Calculations on Mg on Hf's site next to Sc on Hf's site in HfO2 in Pca21 (charge 0, spin 1/2, about C1 symmetry) with DD-PBE0 on HSE06 geometries (remark: a lower, rearranged state exists; the electron may be partly the host's own) yield a net unpaired spin on all hafnium atoms combined of -0.03 electrons, a net unpaired spin on all magnesium atoms combined of 0.00 electrons, a net unpaired spin on all oxygen atoms combined of 1.03 electrons and a net unpaired spin on all scandium atoms combined of 0.00 electrons.
With PBEsol on HSE06 geometries, we obtain for the complex formed by a vacancy on the O sublattice and a Sr-for-Hf substitution in ordered Hf0.5Zr0.5O2 in Pc (polar orthorhombic, layer-by-layer Hf/Zr ordering on (001), defect charge +1, total spin 1/2, O site (nearest neighbors: 2 Hf + 1 Zr, avg. 2.11 Å), defect point group ≈ C1) (remark: this charge is never the stable one) a net unpaired spin on all hafnium atoms combined of -0.01 electrons, a net unpaired spin on all oxygen atoms combined of 1.01 electrons, a net unpaired spin on all strontium atoms combined of 0.01 electrons and a net unpaired spin on all zirconium atoms combined of -0.02 electrons.